{"compound": "amorphous InGaZnO4 of low density (5.53 g/cm³)", "system": "O atom (neighbours Ga at 1.90 Å (which has 5 O), In at 2.25 Å (6 O), In at 2.25 Å (6 O), In at 2.32 Å (5 O)), defect-free, quenched sample 1, 1 eV broadening, energy scale calibrated to ZnO's measured peak", "method": "LAK with a full core hole on r2SCAN geometries", "remark": "not checked against measurements; a learned potential made the glass", "X-ray absorption cross-section σ at O K-edge peak 1 of 3 [Mb]": 0.86, "cross section at the 2nd of 3 maxima in the O K-edge NEXAFS [Mb]": 0.72, "oxygen K-edge X-ray absorption cross section at peak 3 of 3 [Mb]": 0.52}
{"compound": "bare Ru(0001)", "system": "reaction HfI4 → HfI3* + I* at a full inhibitor layer of aniline (bound by aniline → C6H6N* + ½ H2; 1.9 per nm²), less one molecule per cell,, 1.57 nm² cell", "method": "r2SCAN+rVV10", "remark": "not checked against measurements; other bonds change too", "apparent barrier (transition state vs. separated reactants) [eV]": -5.20, "activation barrier relative to the adsorbed state [eV]": 0.07, "inhibitor-induced shift in transition-state energy (inhibited minus uninhibited surface, each at its best site) [eV]": 0.38, "ΔEr for forming the adsorbed products from the non-interacting reactants [eV]": -5.32}
{"compound": "dehydrated a-SiO2 (1.4 free OH nm⁻², strained and exposed Si)", "system": "reaction Ge2H6 → GeH3* + GeH3* (opening one of the surface's Si-O bonds), 1.45 nm² supercell", "method": "optB88-vdW//r2SCAN+rVV10", "remark": "not checked against measurements; one patch of a glass that a learned potential made; the slab has a lower form", "ΔEr for forming the adsorbed products from the non-interacting reactants [eV]": -0.70}
{"compound": "gas-phase dissociation AlH3(PMe3)⁻ (in loosely held pieces) → AlH3⁻ + PMe3", "method": "ωB97M-V//ωB97X-D3(BJ)", "remark": "not checked against measurements; the ion is at best metastable; a dipole-bound anion wouldn't show in this basis", "fragmentation energy at 0 K [eV]": 0.26}
{"compound": "HCl/a-HfO2 at 0.8 HCl adsorbed per nm², with 6.7 OH per nm² before adsorption", "system": "1.20 nm² surface cell", "method": "r2SCAN+rVV10", "remark": "a rebuilt layer, which a real surface needn't reach; one patch of a glass that a learned potential made", "mean Bader charge of added H bonded to 1 O [e]": 0.67, "r(H-O), average bond length for added H atoms bonded to 1 O [Å]": 1.050}
{"compound": "diamond cubic silicon", "system": "point defect Os_i, charge -1, spin 1/2, about D2d symmetry, nucleus: Si with 4 Si at 2.30 to 2.35 Å, 4.77 Å from the atom with the most spin, mean of 4 alike", "method": "DD-PBE0 on HSE06 geometries", "remark": "the isotropic part lacks core polarization", "Fermi-contact hyperfine coupling a for silicon-29 [MHz]": 4.59, "anisotropic part b of the silicon-29 hyperfine interaction (where A∥ = a + 2b) [MHz]": 0.22}
{"compound": "HBr adsorbed on bare hexagonal La2O3(0001)", "system": "coverage 0.83 per nm², intact", "method": "RPBE-D3//r2SCAN+rVV10", "remark": "not checked against measurements; at best metastable, as a reacted form is lower in r2SCAN+rVV10", "adsorption energy (negative if bound) [eV]": -0.22}
{"compound": "Cu with native oxide, represented by Cu2O(100) bearing 5.6 bridging OH/nm², compared to SiOCH-like methylated a-SiO2 bearing 2.8 Si-CH3/nm² and 1.4 OH/nm²", "system": "initial uptake of bis(ethylcyclopentadienyl)ruthenium with no inhibitor, at 10 Pa precursor", "method": "transition-state theory on rev-vdW-DF2//r2SCAN+rVV10 (no better than guessing on published processes)", "remark": "this method missed its lab check on sticking probabilities; first steps on ideal surfaces, not a film's selectivity; one patch of a glass that a learned potential made; the limits are for a further step that takes 1 s or no time; the slab may have a lower form; this approach missed its lab check on selectivity; uptake on SiOCH may be too high; uptake on oxidised Cu may be too high", "lower limit of log10 of the uptake rate on oxidised Cu over that on SiOCH at 150 °C": 6.9, "upper limit of the common logarithm of the ratio of the uptake rate on oxidized copper to that on SiOCH at 150 °C": 9.8}